Computed values

Calculations on the Ir-Ag-Cu-Al compound IrAgCuAl in F-43m, No. 216 (in the unit cell of IrPdCuAl) with hybrid DFT (HSE06) (remark: without LO-TO splitting) yield a top zone-centre optical mode of 306 cm⁻¹.
Calculations on LaZr3N4 (lanthanum zirconium nitride) in Pm-3m, No. 221 with PET-OMAD-S (machine-learned potential) (remark: without LO-TO splitting) yield a top zone-centre optical mode of 544 cm⁻¹.
With DFT-PBEsol, we obtain for GeSi3C4 in P-4m2 (-1.5% uniaxial strain along [001]) (remark: without LO-TO splitting) a top zone-centre optical mode of 891 cm⁻¹.
Calculations on BiSn2SbS5 in R3m, No. 160 with r²SCAN+rVV10 (remark: without LO-TO splitting) yield a top zone-centre optical mode of 285 cm⁻¹.
With DFT (r2SCAN), we obtain for CaYPt2 in P4/mmm (remark: without LO-TO splitting) a top zone-centre optical mode of 234 cm⁻¹.
Calculations on TaRhIr2 in P4/mmm with DFT-PBEsol (remark: without LO-TO splitting) yield a top zone-centre optical mode of 214 cm⁻¹.
Calculations on La2GeMoO8 in I-4, No. 82 ((001) in-plane biaxial strain of +0.8%) with DFT (r2SCAN) (remark: without LO-TO splitting) yield a top zone-centre optical mode of 896 cm⁻¹.
Calculations on WSi3C4 in Amm2, No. 38 ((001) in-plane biaxial strain of -3%) with DFT (r2SCAN) (remark: without LO-TO splitting) yield a top zone-centre optical mode of 880 cm⁻¹.
Calculations on In2GeTe in I-42d, No. 122 ((001) in-plane biaxial strain of -1.6%) with SG4 (remark: without LO-TO splitting) yield a top zone-centre optical mode of 246 cm⁻¹.
Calculations on D022 InPd3 (at 7.5 gigapascals) with DFT (r2SCAN) (remark: without LO-TO splitting) yield a top zone-centre optical mode of 221 cm⁻¹.
Calculations on HfZrTiS6 (hafnium zirconium titanium sulfide) in Cm, No. 8 (+2.4% [010] uniaxial strain, lateral dimensions fixed) with PET-OMAD-S+D3(BJ) (machine-learned potential) (remark: without LO-TO splitting) yield a top zone-centre optical mode of 349 cm⁻¹.
With hybrid DFT (HSE06), we obtain for Hf2SnN (hafnium tin nitride) in R-3m, No. 166 (remark: without LO-TO splitting) a top zone-centre optical mode of 546 cm⁻¹.
Calculations on RbCeS2 (rubidium cerium sulfide) in R-3m, No. 166 with DFT (r2SCAN) (remark: without LO-TO splitting) yield a top zone-centre optical mode of 246 cm⁻¹.
Calculations on Zn3STe2 in P3m1, No. 156 with Stillinger-Weber (force field) (remark: without LO-TO splitting) yield a top zone-centre optical mode of 409 cm⁻¹.
Calculations on WSi5C6 in P3m1, No. 156 with DFT (r2SCAN) (remark: without LO-TO splitting) yield a top zone-centre optical mode of 906 cm⁻¹.
With DFT-PBEsol, we obtain for the Pd-Sn compound PdSn2 in Fm-3m, No. 225 (remark: without LO-TO splitting) a top zone-centre optical mode of 143 cm⁻¹.
With DFT-PBEsol, we obtain for AgCd2AlTe4 (silver cadmium aluminum telluride) in I-42m, No. 121 (at 3 gigapascals) (remark: without LO-TO splitting) a top zone-centre optical mode of 321 cm⁻¹.
Calculations on AlB3N3As in Pm, No. 6 with DFT (r2SCAN) (remark: without LO-TO splitting) yield a top zone-centre optical mode of 1116 cm⁻¹.
Calculations on the Y-Pt-Ag compound YPtAg in Cmcm, No. 63 with PET-OMat-S (machine-learned potential) (remark: without LO-TO splitting) yield a top zone-centre optical mode of 167 cm⁻¹.
With DFT (r2SCAN), we obtain for ordered Ge0.1Sn0.9 in R3m, No. 160 ((0001) in-plane biaxial strain of -1.5%) (remark: without LO-TO splitting) a top zone-centre optical mode of 218 cm⁻¹.
With DFT (r2SCAN), we obtain for the Ti-Rh-In compound TiRh2In in Fm-3m, No. 225 (remark: without LO-TO splitting) a top zone-centre optical mode of 206 cm⁻¹.
Calculations on the V-Rh compound VRh7 in Fm-3m, No. 225 with GFN1-xTB (tight binding) (remark: without LO-TO splitting) yield a top zone-centre optical mode of 242 cm⁻¹.
With DFT (r2SCAN), we obtain for the Mg-Pt-Au compound Mg3Pt2Au in P4/mmm, No. 123 (remark: without LO-TO splitting) a top zone-centre optical mode of 317 cm⁻¹.
With SevenNet-l3i5 (machine-learned potential), we obtain for Ag2CuCoSr4N2 in I4/mmm, No. 139 (remark: without LO-TO splitting) a top zone-centre optical mode of 658 cm⁻¹.
With HISS, we obtain for alpha-tantalum hemicarbide (strained +3.6% in shear between [11-20] and [1-100]) (remark: without LO-TO splitting) a top zone-centre optical mode of 725 cm⁻¹.
Calculations on NbRu5Si4 (niobium ruthenium silicide) in P4/mmm, No. 123 with PET-MAD-S 1.6 (machine-learned potential) (remark: without LO-TO splitting) yield a top zone-centre optical mode of 429 cm⁻¹.
Calculations on ordered PbSe0.5S0.25Te0.25 in Cm, No. 8 with optB88-vdW (remark: without LO-TO splitting) yield a top zone-centre optical mode of 162 cm⁻¹.
With HISS, we obtain for the Ru-Co-Ga compound RuCo2Ga in Fm-3m, No. 225 (in the unit cell of FeCo2Ga) (remark: without LO-TO splitting) a top zone-centre optical mode of 248 cm⁻¹.
Calculations on In2Ga2PSb3 in Cm (at 6 GPa) with DFT (r2SCAN) (remark: without LO-TO splitting) yield a top zone-centre optical mode of 374 cm⁻¹.
Calculations on Ag2Zn5Al in I4/mmm with DFT-PBEsol (remark: without LO-TO splitting) yield a top zone-centre optical mode of 255 cm⁻¹.
With optB88-vdW, we obtain for WGe2 in I4/mmm (+0.5% uniaxial strain along [110]) (remark: without LO-TO splitting) a top zone-centre optical mode of 250 cm⁻¹.
Calculations on BeZn2Te3 in Imm2 with PET-OMAD-S+D3(BJ) (machine-learned potential) (remark: without LO-TO splitting) yield a top zone-centre optical mode of 483 cm⁻¹.